DFT results

According to PET-OMat-S (machine-learned potential), the point defect $\mathrm{N_{i}}^{0}$ in Al$_{6}$ThLu in P$\bar{6}$m2 (supercell size: 24 atoms, reference: pure elements) has a defect formation enthalpy ΔH$_{f}$ of -0.97 eV.
According to rSCAN, the point defect $\mathrm{V_{Sc}}^{0}$ (site 2 of 5) in ZrSc in P3m1 (supercell of 40 atoms, under scandium-rich conditions) (remark: doubtful: it includes the strain energy of another functional's geometry) has a defect formation enthalpy ΔH$_{f}$ of 2.40 eV.
At the MACE-MPA-0 (machine-learned potential) level, the point defect $\mathrm{Hf_{Nb}}^{0}$ in ordered Hf$_{0.5}$Zr$_{0.5}$NbO$_{4}$ in P422 (supercell size: 24 atoms, reference: pure elements) shows a defect formation enthalpy ΔH$_{f}$ of -3.95 eV.
At the r²SCAN+D3(BJ)-ATM level, the point defect $\mathrm{Li_{i}}^{0}$ in Hf$_{2}$ThO$_{6}$ in P$\bar{3}$1m (supercell size: 27 atoms, reference: pure elements) shows a defect formation enthalpy ΔH$_{f}$ of 0.83 eV.
According to MACE-MPA-0+D3(BJ) (machine-learned potential), a neutral Mg interstitial in MgZn3O4 in Amm2 (32-atom cell, from the pure elements) has a defect formation enthalpy ΔH$_{f}$ of -0.04 eV.
According to PBE, a neutral Sc interstitial in Sc2O3 in R-3c (40-atom cell, O-rich) (remark: doubtful: it includes the strain energy of another functional's geometry) has a defect formation enthalpy ΔH$_{f}$ of 11.76 eV.
At the PBE+D3(BJ) level, a neutral N interstitial in InGa3Al2N6 in P3m1 (36-atom cell, from the pure elements) (remark: doubtful: it includes the strain energy of another functional's geometry) shows a defect formation enthalpy ΔH$_{f}$ of 3.74 eV.
According to r2SCAN, the point defect $\mathrm{Si_{Ta}}^{0}$ in TaTiSi$_{4}$ in F222 (supercell size: 48 atoms, reference: pure elements) has a defect formation enthalpy ΔH$_{f}$ of 5.08 eV.